First-principles data

We ran r2SCAN+rVV10 on Zn3CoS4 (#215) and found that its shear modulus is 35 GPa and its Young's modulus is 91 GPa.
We ran DFT (PBEsol) on Rb3Zn4As4Br (#123) and found that its shear modulus is 18 GPa and its Young's modulus is 45 GPa.
When rocksalt germanium(II) sulfide is calculated with r2SCAN+D4, the shear modulus is 55 GPa and the Young's modulus is 130 GPa.
We ran r2SCAN+U on Ni2O3 (C2/m) and found that its shear modulus is 74.9 GPa and its Young's modulus is 190 GPa.
When Mg3GeN (#221) is calculated with DFT (r2SCAN), the shear modulus is 49 GPa and the Young's modulus is 125 GPa.
When Th4C3 (Pm-3m) is calculated with DFT (PBEsol), the shear modulus is 62 GPa and the Young's modulus is 158 GPa.
When tetragonal zircon bismuth orthovanadate is calculated with DFT (r2SCAN), the shear modulus is 38 GPa and the Young's modulus is 103 GPa.
When Ni4SiB (#62) is calculated with DFT (r2SCAN), the shear modulus is 79 GPa and the Young's modulus is 214 GPa.
We ran DFT (r2SCAN) on NH4GaSiO4 (#33) and found that its shear modulus is 23 GPa and its Young's modulus is 60 GPa.
When KUS3 (#62) is calculated with DFT (r2SCAN), the shear modulus is 23 GPa and the Young's modulus is 60 GPa.
When SrCa2PbSe4 (P4/mmm) is calculated with DFT (r2SCAN), the shear modulus is 31 GPa and the Young's modulus is 77 GPa.
When ZnSe2O5 (Pbcn) is calculated with r2SCAN+rVV10, the shear modulus is 33 GPa and the Young's modulus is 86 GPa.
When NbMo (Pm-3m) is calculated with DFT (r2SCAN), the shear modulus is 77 GPa and the Young's modulus is 207 GPa.
When CsTmCoS3 (#63) is calculated with r2SCAN+rVV10, the shear modulus is 23 GPa and the Young's modulus is 57 GPa.
We ran DFT (r2SCAN) on InAl3Bi3As (#160) and found that its shear modulus is 26 GPa and its Young's modulus is 66 GPa.
When Cr3Co2CP (#227) is calculated with DFT (r2SCAN), the shear modulus is 124 GPa and the Young's modulus is 310 GPa.
We ran DFT (r2SCAN) on CuAu-ordered Ga0.5Al0.5N and found that its shear modulus is 121 GPa and its Young's modulus is 304 GPa.
We ran DFT (PBEsol) on Sc2ZnB6 (P6/mmm) and found that its shear modulus is 159 GPa and its Young's modulus is 374 GPa.
We ran DFT (r2SCAN) on ordered Ge0.5Si0.5C (#115) and found that its shear modulus is 180 GPa and its Young's modulus is 420 GPa.
When BeGeN2 (#115) is calculated with r2SCAN+rVV10, the shear modulus is 159 GPa and the Young's modulus is 384 GPa.
When ordered BaGe2Te1.5Se3.5 (#216) is calculated with r2SCAN+rVV10, the shear modulus is 15 GPa and the Young's modulus is 37 GPa.
We ran r2SCAN+rVV10 on CsPb2F6 (Fm-3m) and found that its shear modulus is 22 GPa and its Young's modulus is 57 GPa.
When Sb2O3 (Pccn) is calculated with r2SCAN+rVV10, the shear modulus is 30 GPa and the Young's modulus is 69 GPa.
We ran DFT (r2SCAN) on InCrTe2 (#164) and found that its shear modulus is 19 GPa and its Young's modulus is 50 GPa.
When VBO4 (#141) is calculated with DFT (r2SCAN), the shear modulus is 180 GPa and the Young's modulus is 445 GPa.
We ran DFT (r2SCAN) on Mg3Hf2TiPt6 (#139) and found that its shear modulus is 42 GPa and its Young's modulus is 116 GPa.
When Na9CoSi6O18 (#148) is calculated with r2SCAN+rVV10, the shear modulus is 67 GPa and the Young's modulus is 166 GPa.
We ran DFT (r2SCAN) on Rb7Pb7O9(BO3) (#146) and found that its shear modulus is 11 GPa and its Young's modulus is 27 GPa.
We ran DFT (r2SCAN) on ScZr2 (#194) and found that its shear modulus is 35 GPa and its Young's modulus is 91 GPa.
We ran DFT (r2SCAN) on In2Ga4O9 (#193) and found that its shear modulus is 87 GPa and its Young's modulus is 228 GPa.
We ran DFT (r2SCAN) on Dy2Cu2Ge3 (#63) and found that its shear modulus is 69 GPa and its Young's modulus is 171 GPa.
When Li2BeSnTe4 (#82) is calculated with r2SCAN+rVV10, the shear modulus is 14 GPa and the Young's modulus is 37 GPa.